Computed values

| Formula | Theory | Remark | Result |
|---|---|---|---|
| (Li, Al)-codoped ZnTe (10^20.65 and 10^20.6 cm⁻³, respectively) grown at 1000 °C with anion share 1 under a hydrogen partial pressure of 10^−1 bar and post-annealed at 500 °C | HSE (33% exact exchange) defect and phase energies in mass action | - | log10 of the solubility per cm³ 20.80; supersaturation -0.0901 eV |
| CuInSe2 with Zn impurities at 10^18.5 cm⁻³, obtained under growth conditions of T = 550 °C, anion share 1 and Cu share 1 | VASP (PBEsol) | a lower limit | log10 of the solubility per cm³ 21.50 |